First-principles data

Q: What does r2SCAN+rVV10 give for Ca4Cd2As2Se3 (P-3m1)?
A: The net moment is 0.00 μB/atom.

Q: What does r2SCAN+rVV10 give for stannite Cu2CdSnSe4?
A: The net moment is 0.00 μB/atom.